{"compound": "Ba3SrAsBiO", "space_group": "Imm2, no. 44", "method": "WC", "remark": "doubtful: it includes the strain energy of another functional's geometry", "energy of mixing ΔE_mix (reference states: Sr4AsBiO and Ba4AsBiO, both in space group I4mm) [meV atom⁻¹]": -12.31}